Computed values

Task: estimate the r2SCAN+rVV10 result for SiH₂Cl₂ on fluorinated wurtzite ZnO(101̄0) with 11.9 F/nm² (non-dissociative adsorption, θ = 0.75 nm⁻²) (remark: the surface is metastable, as it has a lower form; at best metastable, as a reacted form is lower in r2SCAN+rVV10).
Answer: shortest nonbonded Cl···Zn distance between adsorbate Cl and surface Zn 3.16 Å, largest Si-Cl bond length change upon adsorption 0.019 Å and largest Si-H bond length change upon adsorption -0.004 Å